r²SCAN+rVV10 run on ordered SrTe0.8Se0.2 (I4/mmm), temperature: 600 K finished: cubic force at classical thermal amplitudes (% of harmonic) = 25, Γ_4ph as a percentage of Γ_total for heat-carrying phonons = 24, percent of lattice heat conduction due to interband phonon tunneling = 10
r²SCAN run on AlH3 (R-3c) finished: optical dielectric constant = 4.09, ionic permittivity = 6.05, index of refraction = 2.02, optical anisotropy Δn = 0.036, electronic zero-frequency reflectivity R(0) = 0.114, clamped-ion polarisability = 4.04 Å³ per formula unit